First-principles data

- Sr and Sn co-doped wurtzite AlN (12.5% and 12.5% of cation sites, respectively), zero stress, one Al<sub>36</sub>Sr<sub>6</sub>Sn<sub>6</sub>N<sub>48</sub> special quasirandom structure (SQS): r2SCAN (remark: the same calculation in r2SCAN+rVV10 missed its lab check) electromechanical coupling kt² 3.9 %